r2SCAN + spin-orbit coupling gives conduction electrons in Rb2ZrF6 (P-3m1) (remark: The electrons are so heavy that they may hop rather than move in bands, which the calculation assumes) a Seebeck coefficient at room temperature and a carrier concentration of 1e+18 cm⁻³ of -727 μV K⁻¹, a Seebeck coefficient at room temperature and a carrier concentration of 1e+19 cm⁻³ of -529 μV K⁻¹, a Seebeck coefficient at room temperature and a carrier concentration of 1e+20 cm⁻³ of -334 μV K⁻¹ and a Seebeck coefficient at room temperature and a carrier concentration of 1e+21 cm⁻³ of -160 μV K⁻¹.
HSE06 + spin-orbit coupling predicts that conduction electrons in Ga4GeSb2Se (I-42m) has a Seebeck coefficient at room temperature and a carrier concentration of 1e+18 cm⁻³ of -290 μV K⁻¹, a Seebeck coefficient at room temperature and a carrier concentration of 1e+19 cm⁻³ of -139 μV K⁻¹ and a Seebeck coefficient at room temperature and a carrier concentration of 1e+20 cm⁻³ of -45 μV K⁻¹.
HSE06 + spin-orbit coupling predicts that holes in Li2SrTa2O7 (I4/mmm) has a Seebeck coefficient at room temperature and a carrier concentration of 1e+18 cm⁻³ of 640 μV K⁻¹, a Seebeck coefficient at room temperature and a carrier concentration of 1e+19 cm⁻³ of 443 μV K⁻¹, a Seebeck coefficient at room temperature and a carrier concentration of 1e+20 cm⁻³ of 256 μV K⁻¹ and a Seebeck coefficient at room temperature and a carrier concentration of 1e+21 cm⁻³ of 129 μV K⁻¹.
r2SCAN + spin-orbit coupling gives free holes in Dy3AlC (Pm-3m) (remark: The undoped crystal's own electrons and holes change the coefficient by 10 μV/K or more up to 10²⁰ per cm³ at 300 K, up to 10²¹ at 600 K and up to 10²¹ at 900 K, and the second set's often at heavier doping and lower temperature too. Those values, of which some even have their sign reversed, hang on the overlap, and on giving electrons and holes the same relaxation time. r2SCAN can close a real gap. In the DFT code and without spin-orbit coupling, HSE06 gives these bands no gap) a Seebeck coefficient at room temperature and a carrier concentration of 1e+18 cm⁻³ of -29 μV K⁻¹, a Seebeck coefficient at room temperature and a carrier concentration of 1e+19 cm⁻³ of -26 μV K⁻¹, a Seebeck coefficient at room temperature and a carrier concentration of 1e+20 cm⁻³ of 10 μV K⁻¹ and a Seebeck coefficient at room temperature and a carrier concentration of 1e+21 cm⁻³ of 55 μV K⁻¹.
r2SCAN + spin-orbit coupling gives conduction electrons in KNaSe (Pnma) a Seebeck coefficient at room temperature and a carrier concentration of 1e+18 cm⁻³ of -324 μV K⁻¹, a Seebeck coefficient at room temperature and a carrier concentration of 1e+19 cm⁻³ of -144 μV K⁻¹ and a Seebeck coefficient at room temperature and a carrier concentration of 1e+20 cm⁻³ of -39 μV K⁻¹.
HSE06 + spin-orbit coupling gives conduction electrons in ZnGaON (Pca21) a Seebeck coefficient at room temperature and a carrier concentration of 1e+18 cm⁻³ of -301 μV K⁻¹, a Seebeck coefficient at room temperature and a carrier concentration of 1e+19 cm⁻³ of -126 μV K⁻¹ and a Seebeck coefficient at room temperature and a carrier concentration of 1e+20 cm⁻³ of -33 μV K⁻¹.
r2SCAN + spin-orbit coupling gives free holes in Bi6GeTe10 (R-3m) (remark: The undoped crystal's own electrons and holes change the coefficient by 10 μV/K or more up to 10¹⁹ per cm³ at 300 K, up to 10²⁰ at 600 K and up to 10²⁰ at 900 K, and the second set's often at heavier doping and lower temperature too. Those values, of which some even have their sign reversed, hang on the gap, and on giving electrons and holes the same relaxation time. r2SCAN usually makes a gap too narrow. HSE06 gives these bands a gap of 0.02 eV) a Seebeck coefficient at room temperature and a carrier concentration of 1e+18 cm⁻³ of 42 μV K⁻¹, a Seebeck coefficient at room temperature and a carrier concentration of 1e+19 cm⁻³ of 213 μV K⁻¹, a Seebeck coefficient at room temperature and a carrier concentration of 1e+20 cm⁻³ of 121 μV K⁻¹ and a Seebeck coefficient at room temperature and a carrier concentration of 1e+21 cm⁻³ of 12 μV K⁻¹.
r2SCAN + spin-orbit coupling predicts that conduction electrons in Ba2BiNbO6 (R-3) has a Seebeck coefficient at room temperature and a carrier concentration of 1e+18 cm⁻³ of -508 μV K⁻¹, a Seebeck coefficient at room temperature and a carrier concentration of 1e+19 cm⁻³ of -312 μV K⁻¹, a Seebeck coefficient at room temperature and a carrier concentration of 1e+20 cm⁻³ of -138 μV K⁻¹ and a Seebeck coefficient at room temperature and a carrier concentration of 1e+21 cm⁻³ of -46 μV K⁻¹.
HSE06 + spin-orbit coupling predicts that free holes in pyrochlore Lu2Ti2O7 (Fd-3m) has a Seebeck coefficient at room temperature and a carrier concentration of 1e+18 cm⁻³ of 692 μV K⁻¹, a Seebeck coefficient at room temperature and a carrier concentration of 1e+19 cm⁻³ of 494 μV K⁻¹, a Seebeck coefficient at room temperature and a carrier concentration of 1e+20 cm⁻³ of 298 μV K⁻¹ and a Seebeck coefficient at room temperature and a carrier concentration of 1e+21 cm⁻³ of 127 μV K⁻¹.
r2SCAN + spin-orbit coupling predicts that free holes in calcium-ferrite-type CaGa2O4 (Pnma) has a Seebeck coefficient at room temperature and a carrier concentration of 1e+18 cm⁻³ of 762 μV K⁻¹, a Seebeck coefficient at room temperature and a carrier concentration of 1e+19 cm⁻³ of 564 μV K⁻¹, a Seebeck coefficient at room temperature and a carrier concentration of 1e+20 cm⁻³ of 366 μV K⁻¹ and a Seebeck coefficient at room temperature and a carrier concentration of 1e+21 cm⁻³ of 171 μV K⁻¹.
r2SCAN + spin-orbit coupling gives conduction electrons in Sr2CaIn2As4 (C2/m) (remark: The undoped crystal's own electrons and holes change the coefficient by 10 μV/K or more up to 10¹⁸ per cm³ at 600 K and up to 10¹⁹ at 900 K, and the second set's often at heavier doping and lower temperature too. Those values hang on the gap, and on giving electrons and holes the same relaxation time. r2SCAN usually makes a gap too narrow. HSE06 gives these bands a gap of 0.73 eV) a Seebeck coefficient at room temperature and a carrier concentration of 1e+18 cm⁻³ of -401 μV K⁻¹, a Seebeck coefficient at room temperature and a carrier concentration of 1e+19 cm⁻³ of -210 μV K⁻¹, a Seebeck coefficient at room temperature and a carrier concentration of 1e+20 cm⁻³ of -79 μV K⁻¹ and a Seebeck coefficient at room temperature and a carrier concentration of 1e+21 cm⁻³ of -19 μV K⁻¹.
HSE06 + spin-orbit coupling gives conduction electrons in Sr2As6O11 (P1) a Seebeck coefficient at room temperature and a carrier concentration of 1e+18 cm⁻³ of -633 μV K⁻¹, a Seebeck coefficient at room temperature and a carrier concentration of 1e+19 cm⁻³ of -435 μV K⁻¹, a Seebeck coefficient at room temperature and a carrier concentration of 1e+20 cm⁻³ of -241 μV K⁻¹ and a Seebeck coefficient at room temperature and a carrier concentration of 1e+21 cm⁻³ of -69 μV K⁻¹.
r2SCAN + spin-orbit coupling gives holes in InAsS3 (Cmc21) (remark: The undoped crystal's own electrons and holes change the coefficient by 10 μV/K or more up to 10¹⁸ per cm³ at 900 K, and the second set's often at heavier doping and lower temperature too. Those values hang on the gap, and on giving electrons and holes the same relaxation time. r2SCAN usually makes a gap too narrow. HSE06 gives these bands a gap of 1.48 eV) a Seebeck coefficient at room temperature and a carrier concentration of 1e+18 cm⁻³ of 580 μV K⁻¹, a Seebeck coefficient at room temperature and a carrier concentration of 1e+19 cm⁻³ of 383 μV K⁻¹, a Seebeck coefficient at room temperature and a carrier concentration of 1e+20 cm⁻³ of 196 μV K⁻¹ and a Seebeck coefficient at room temperature and a carrier concentration of 1e+21 cm⁻³ of 68 μV K⁻¹.
HSE06 + spin-orbit coupling predicts that free holes in rock-salt CaPo has a Seebeck coefficient at room temperature and a carrier concentration of 1e+18 cm⁻³ of 395 μV K⁻¹, a Seebeck coefficient at room temperature and a carrier concentration of 1e+19 cm⁻³ of 206 μV K⁻¹ and a Seebeck coefficient at room temperature and a carrier concentration of 1e+20 cm⁻³ of 67 μV K⁻¹.
r2SCAN + spin-orbit coupling gives electrons in cubic BaZrO3 (Pm-3m) a Seebeck coefficient at room temperature and a carrier concentration of 1e+18 cm⁻³ of -522 μV K⁻¹, a Seebeck coefficient at room temperature and a carrier concentration of 1e+19 cm⁻³ of -328 μV K⁻¹, a Seebeck coefficient at room temperature and a carrier concentration of 1e+20 cm⁻³ of -157 μV K⁻¹ and a Seebeck coefficient at room temperature and a carrier concentration of 1e+21 cm⁻³ of -50 μV K⁻¹.
r2SCAN + spin-orbit coupling gives conduction electrons in PbS3 (P21/m) (remark: The undoped crystal's own electrons and holes change the coefficient by 10 μV/K or more up to 10¹⁸ per cm³ at 600 K and up to 10¹⁹ at 900 K, and the second set's often at heavier doping and lower temperature too. Those values hang on the gap, and on giving electrons and holes the same relaxation time. r2SCAN usually makes a gap too narrow. HSE06 gives these bands a gap of 0.60 eV) a Seebeck coefficient at room temperature and a carrier concentration of 1e+18 cm⁻³ of -396 μV K⁻¹, a Seebeck coefficient at room temperature and a carrier concentration of 1e+19 cm⁻³ of -210 μV K⁻¹, a Seebeck coefficient at room temperature and a carrier concentration of 1e+20 cm⁻³ of -83 μV K⁻¹ and a Seebeck coefficient at room temperature and a carrier concentration of 1e+21 cm⁻³ of -20 μV K⁻¹.
HSE06 + spin-orbit coupling predicts that conduction electrons in Bi6SeO12 (R-3) has a Seebeck coefficient at room temperature and a carrier concentration of 1e+18 cm⁻³ of -599 μV K⁻¹, a Seebeck coefficient at room temperature and a carrier concentration of 1e+19 cm⁻³ of -400 μV K⁻¹, a Seebeck coefficient at room temperature and a carrier concentration of 1e+20 cm⁻³ of -202 μV K⁻¹ and a Seebeck coefficient at room temperature and a carrier concentration of 1e+21 cm⁻³ of -41 μV K⁻¹.
HSE06 + spin-orbit coupling gives free holes in AgZn2AlS4 (I-42m) a Seebeck coefficient at room temperature and a carrier concentration of 1e+18 cm⁻³ of 630 μV K⁻¹, a Seebeck coefficient at room temperature and a carrier concentration of 1e+19 cm⁻³ of 435 μV K⁻¹, a Seebeck coefficient at room temperature and a carrier concentration of 1e+20 cm⁻³ of 261 μV K⁻¹ and a Seebeck coefficient at room temperature and a carrier concentration of 1e+21 cm⁻³ of 132 μV K⁻¹.
hybrid DFT (HSE06) gives free holes in Ba2NdBiO6 (C2/m) a Seebeck coefficient at room temperature and a carrier concentration of 1e+18 cm⁻³ of 718 μV K⁻¹, a Seebeck coefficient at room temperature and a carrier concentration of 1e+19 cm⁻³ of 520 μV K⁻¹, a Seebeck coefficient at room temperature and a carrier concentration of 1e+20 cm⁻³ of 328 μV K⁻¹ and a Seebeck coefficient at room temperature and a carrier concentration of 1e+21 cm⁻³ of 161 μV K⁻¹.
HSE06 + spin-orbit coupling predicts that conduction electrons in elpasolite Cs2LiYCl6 (Fm-3m) has a Seebeck coefficient at room temperature and a carrier concentration of 1e+18 cm⁻³ of -635 μV K⁻¹, a Seebeck coefficient at room temperature and a carrier concentration of 1e+19 cm⁻³ of -437 μV K⁻¹, a Seebeck coefficient at room temperature and a carrier concentration of 1e+20 cm⁻³ of -248 μV K⁻¹ and a Seebeck coefficient at room temperature and a carrier concentration of 1e+21 cm⁻³ of -99 μV K⁻¹.
r2SCAN + spin-orbit coupling gives free holes in LaPdScTe3 (P21/m) (remark: The undoped crystal's own electrons and holes change the coefficient by 10 μV/K or more up to 10²⁰ per cm³ at 300 K, up to 10²⁰ at 600 K and up to 10²⁰ at 900 K, and the second set's often at heavier doping and lower temperature too. Those values, of which some even have their sign reversed, hang on the overlap, and on giving electrons and holes the same relaxation time. r2SCAN can close a real gap. HSE06 gives these bands no gap) a Seebeck coefficient at room temperature and a carrier concentration of 1e+18 cm⁻³ of -2 μV K⁻¹, a Seebeck coefficient at room temperature and a carrier concentration of 1e+19 cm⁻³ of 0 μV K⁻¹, a Seebeck coefficient at room temperature and a carrier concentration of 1e+20 cm⁻³ of 18 μV K⁻¹ and a Seebeck coefficient at room temperature and a carrier concentration of 1e+21 cm⁻³ of -1 μV K⁻¹.
r2SCAN + spin-orbit coupling predicts that conduction electrons in ordered MgTe0.5S0.5 (R3m) has a Seebeck coefficient at room temperature and a carrier concentration of 1e+18 cm⁻³ of -323 μV K⁻¹, a Seebeck coefficient at room temperature and a carrier concentration of 1e+19 cm⁻³ of -144 μV K⁻¹ and a Seebeck coefficient at room temperature and a carrier concentration of 1e+20 cm⁻³ of -39 μV K⁻¹.
HSE06 + spin-orbit coupling predicts that free holes in LiNO3·3H2O (Cmcm) (remark: The holes are so heavy that they may hop rather than move in bands, which the calculation assumes) has a Seebeck coefficient at room temperature and a carrier concentration of 1e+18 cm⁻³ of 776 μV K⁻¹, a Seebeck coefficient at room temperature and a carrier concentration of 1e+19 cm⁻³ of 577 μV K⁻¹, a Seebeck coefficient at room temperature and a carrier concentration of 1e+20 cm⁻³ of 379 μV K⁻¹ and a Seebeck coefficient at room temperature and a carrier concentration of 1e+21 cm⁻³ of 183 μV K⁻¹.
HSE06 + spin-orbit coupling gives free holes in Li7TaO6 (R3) a Seebeck coefficient at room temperature and a carrier concentration of 1e+18 cm⁻³ of 586 μV K⁻¹, a Seebeck coefficient at room temperature and a carrier concentration of 1e+19 cm⁻³ of 389 μV K⁻¹, a Seebeck coefficient at room temperature and a carrier concentration of 1e+20 cm⁻³ of 203 μV K⁻¹ and a Seebeck coefficient at room temperature and a carrier concentration of 1e+21 cm⁻³ of 82 μV K⁻¹.